First-principles data

Crystal; Symmetry; Functional; Calculated energy band gap [eV]
Cu₃EuSe₃; No. 148; r2SCAN meta-GGA; 0.00